DFT results

zinc-blende GeSi (F-43m), Ni on Si's site, ordered model, neutral
functional: r2SCAN
remark: rough, as its electronic state depends on the k-points
distance from Ni to Ge (the nearest Ge): 2.27 Å
stretching force constant between Ni and Ge (the nearest Ge): 7.9 eV/Å²
distance from Ni to Ge (the 2nd nearest Ge): 2.28 Å
stretching force constant between Ni and Ge (the 2nd nearest Ge): 7.1 eV/Å²
distance from Ni to Ge (the 3rd to 4th nearest Ge): 2.32 Å
stretching force constant between Ni and Ge (the 3rd to 4th nearest Ge): 5.5 eV/Å²